Calculated properties

Crystal	Symmetry	Functional	Volume [Å³/atom]
orthorhombic W₃Nb	Immm	LAK	16.8